DFT results

When monoclinic WMoTa2Si2C6 (space group Cm, monoclinic) is calculated with r²SCAN, the mean interatomic distance between molybdenum and its 4 nearest neighbouring atoms is 2.062 angstrom and the mean interatomic distance between tungsten and its 4 nearest neighbouring atoms is 2.058 angstrom.
When orthorhombic chromium molybdenum silver sulfide CrMoAg6S8 (space group Amm2, orthorhombic) is calculated with PBEsol, the mean interatomic distance between molybdenum and its 4 nearest neighbouring atoms is 2.221 angstrom.